Calculated properties

* triclinic C₂₄H₂₂N₈O₈Zn (space group P-1): r2SCAN+rVV10 cell volume per atom 9.3 Å³/atom